DFT results

Within DFT-r2SCAN, La2AgAu (Pmn21) is found to have an excess enthalpy over a mechanical mixture of Pnma LaAu and Pnma LaAg of -2.631 meV per atom.